a free-standing (001) film of 6 cation layers cut from monoclinic (P21/c) Hf0.5Zr0.5O2, Hf and Zr in alternate planes, 2×1 cell, bare, doped with 1 Ca for Hf and 1 O vacancy per 53 Å² cell, dopants in the middle layers; LDA on r²SCAN+rVV10 geometries (remark: not checked against measurements); solution energy per Ca, taking up rock-salt CaO and giving off monoclinic HfO2: 1.018 eV per Ca